SrAg2Sn2 (space group I4/mmm) by DFT (r2SCAN) → magnetic moment 0.00 μB/atom
BiCa2Cl (space group R-3m, No. 166) by r2SCAN+rVV10 → magnetic moment 0.00 μB/atom
tetragonal GaAgS2 by r2SCAN+rVV10 → magnetic moment 0.00 μB/atom
ScInSe2 (space group R-3m) by r2SCAN+rVV10 → magnetic moment 0.00 μB/atom
Ga2BeSe4 (space group I-42m, No. 121) by DFT (r2SCAN) → magnetic moment 0.00 μB/atom